Simulation summary

According to HSE06, a neutral Au vacancy (site 1 of 2) in PdAu4In2 [Cmmm] (28-atom simulation cell, with respect to the elemental phases) (remark: doubtful: it includes the strain energy of another functional's geometry) has a formation energy of 0.7 eV.
At the r2SCAN+rVV10 level, a neutral H interstitial in MnS2 [Pm] (24-atom cell, Mn-rich) (remark: doubtful) shows a formation energy of 0.3 eV.
At the r2SCAN level, a neutral Tl-on-La antisite defect in LaHg2Tl [Fm-3m] (32-atom simulation cell, with respect to the elemental phases) shows a formation energy of 1.8 eV.
At the PBEsol level, a neutral Ir vacancy in Ir2Rh9Co [P4/mmm] (48-atom cell, from the pure elements) (remark: not the ground state) shows a formation energy of 1.8 eV.
At the r2SCAN level, a neutral Si vacancy (9-fold site) in Ce5Si3 [I4/mcm] (32-atom host supercell, Ce-rich regime) (remark: doubtful: it includes the strain energy of another functional's geometry) shows a formation energy of 0.8 eV.
At the r2SCAN+D3(BJ) level, a neutral Li interstitial in Cd6HgSe7 [R3m] (42-atom simulation cell, with respect to the elemental phases) shows a formation energy of -0.6 eV.
According to PBEsol, a neutral In vacancy in ordered In0.8Ga0.2P [I-4] (30-atom simulation cell, with respect to the elemental phases) (remark: doubtful) has a formation energy of 4.3 eV.
According to PBEsol, a neutral Y-on-Pd antisite defect (4-fold site) in Y2Pd3CuGa4 [P-4m2] (30-atom simulation cell, with respect to the elemental phases) has a formation energy of 1.6 eV.
According to PET-OMat-S (machine-learned potential), a neutral C interstitial in Ti4SbN2S [P-6m2] (32-atom simulation cell, with respect to the elemental phases) has a formation energy of 3.2 eV.
According to PET-OMat-S (machine-learned potential), a neutral Y-on-Au antisite defect (site 2 of 2) in YPtAu2 [I-4m2] (36-atom simulation cell, with respect to the elemental phases) has a formation energy of -0.3 eV.
According to HSE06, a neutral Cd vacancy in CdHgZn2S4 [I-4] (32-atom cell, from the pure elements) (remark: doubtful: it includes the strain energy of another functional's geometry) has a formation energy of 4.7 eV.
According to SevenNet-0 (machine-learned potential), a neutral Te vacancy (site 3 of 4) in WMo2VTe8 [Pmm2] (24-atom simulation cell, with respect to the elemental phases) (remark: doubtful: it includes the strain energy of another functional's geometry) has a formation energy of 1.4 eV.
At the PBEsol level, a neutral In-on-Zr antisite in Sc5ZrIn4 [P4/mmm] (40-atom cell, from the pure elements) shows a formation energy of -0.7 eV.
According to PET-OMat-S (machine-learned potential), a neutral Zr vacancy (5-fold site) in Zr2Sb [I4/mmm] (30-atom host supercell, Zr-rich regime) has a formation energy of 1.9 eV.
At the MACE-MPA-0 (machine-learned potential) level, a neutral In-on-Tl antisite defect in K2TlInO4 [P2/m] (32-atom simulation cell, with respect to the elemental phases) shows a formation energy of -2.2 eV.
At the MACE-MPA-0+D3(BJ) (machine-learned potential) level, a neutral O interstitial in InGa3Al3Sb7 [P1] (28-atom simulation cell, with respect to the elemental phases) shows a formation energy of -2.1 eV.
According to HSE06, a neutral native Sn interstitial in Sr2PdNi3Sn4 [P-4m2] (30-atom simulation cell, with respect to the elemental phases) (remark: doubtful: it includes the strain energy of another functional's geometry) has a formation energy of 1.5 eV.
According to PET-OMat-S (machine-learned potential), a neutral P vacancy in InGa3P2Sb2 [P-4m2] (32-atom cell, from the pure elements) (remark: doubtful) has a formation energy of 2.4 eV.
At the r2SCAN+D3(BJ)-ATM level, a neutral vanadium vacancy in Ti5VC3 [Cmmm] (36-atom simulation cell, with respect to the elemental phases) shows a formation energy of 4.9 eV.
At the PBEsol level, a neutral Sn-on-Ni antisite (site 3 of 4) in La3Ni8Sn [Cm] (36-atom cell, from the pure elements) shows a formation energy of 0.3 eV.
At the r2SCAN level, a neutral Cd vacancy in MgCdSTe [Pmm2] (32-atom cell, from the pure elements) shows a formation energy of 3.0 eV.
According to mBEEF, a neutral Bi-on-Mg antisite defect (9-fold site) in Mg6IrBi2 [P31m] (27-atom simulation cell, with respect to the elemental phases) (remark: doubtful: it includes the strain energy of another functional's geometry) has a formation energy of 0.6 eV.
At the r2SCAN level, a neutral Na vacancy (site 1 of 2) in KNa2YCl6 [R3] (30-atom cell, from the pure elements) shows a formation energy of 5.5 eV.
According to r2SCAN, a neutral Se vacancy (next to 3 Cd and 3 Sn) in CdSn3Se4 [R-3m] (32-atom simulation cell, with respect to the elemental phases) has a formation energy of 2.5 eV.